Computed values

CdZnMo2O8 [P2], -0.8% biaxial strain in the (100) plane / DFT (PBEsol) (remark: doubtful) / directional harmonic mean hole mass ⟨1/m_h*⟩⁻¹ 1.066 mₑ
Zn6GaAl3O12 [Cm], +2% biaxial strain in the (001) plane / DFT (r2SCAN) / average volume per atom 10.9 Å³ per atom